First-principles data

With MS-PBEl, we obtain for Cd4SnGe3As8 in C2, #5 an alloy formation enthalpy from the I-42d parent compounds CdSnAs2 and CdGeAs2 of 5.046 meV atom⁻¹.